Formula	System	Method	Remark	Shortest bond from adsorbate C to surface Mo [Å]	Largest change in C-C bond length on adsorption [Å]	Largest change in C-H bond length on adsorption [Å]
C2H4 on O-precovered Mo(110) (half monolayer, threefold hollows, 2×1 periodicity)	coverage 0.89 per nm², intact	r²SCAN+rVV10	a bond of the surface opens	2.20	0.171	0.025